{"compound": "Cs₃BiAs₂F₁₈", "space_group": "P3̄", "method": "DFT-r2SCAN", "energy of mixing ΔE_mix (reference states: CsAsF₆ and CsBiF₆, both in space group R3̄) [meV per atom]": 2.555}